HSE06 run on monoclinic Ba2Ag2S2Se(001) slab (space group C2/m), 5.9 Å thin film finished: conduction band minimum below the vacuum level = 2.26 eV
PBEsol run on rhombohedral Rb2AuCl(10-10) slab (space group R-3m), 5.4 Å thin film finished: conduction band minimum below the vacuum level = 1.86 eV
LDA run on orthorhombic Ag2SnS2Te(100) slab (space group Cmc21), 6.1 Å thin film finished: conduction band minimum below the vacuum level = 4.29 eV
HISS run on monoclinic In3Al2AsSb4(100) slab (space group C2), 5.0 Å thin film finished: conduction band minimum below the vacuum level = 3.72 eV
PBEsol run on Hf2PtSe4Te2, sheet (remark: doubtful) finished: conduction band minimum below the vacuum level = 4.53 eV
r²SCAN+D3(BJ)-ATM+SOC run on tetragonal NbAsO5(100) slab (space group P4/n), 16.5 Å thin film finished: conduction band minimum below the vacuum level = 5.10 eV
BLYP run on Bi2Te3, neutral Bi monovacancy (5-fold site) in a sheet, periodic cell with 30 atoms finished: conduction band minimum below the vacuum level = 3.90 eV
HSE06 run on orthorhombic SnGe3(010) slab (space group Imm2), 13.7 Å layer with hydrogen surface passivation (remark: doubtful) finished: conduction band minimum below the vacuum level = 4.24 eV